DFT results

Crystal	Symmetry	Method	Empirically predicted hardness HV [GPa]	Longitudinal acoustic velocity (polycrystalline average) [km s⁻¹]	S-wave velocity of the polycrystalline material [km s⁻¹]	Debye temperature derived from elastic moduli [K]	measured
zinc-blende indium(III) antimonide	No. 216	r2SCAN+D3(BJ)	3.459	3.655	2.011	204.6	microindentation hardness 225 kgf/mm² (zinc blende, 20 g load, PMT-3 microhardness tester), longitudinal speed of sound 3.8 km/s, transverse speed of sound 1.91 km/s (293 K), Debye temperature 202 K
C	Fd-3m	Tersoff (force field)	86.33	18.53	12.75	2317	Vickers hardness 7000 kgf/mm² (diamond), longitudinal speed of sound 18 km/s (diamond), transverse speed of sound 12300 m/s (diamond), Debye temperature 2230 K (diamond)
Al4 P3 Sb1	No. 215	GFN1-xTB (tight binding)	4.703	6.136	3.206	380.5	-
cubic gallium(III) arsenide	-	PET-OMAD-S (machine-learned potential)	5.658	4.635	2.662	310.9	Knoop hardness 750 kgf/mm² (300 K), longitudinal speed of sound 5.2 km/s (293 K), transverse speed of sound 3.35 km/s (300 K), Debye temperature 344 K (cubic)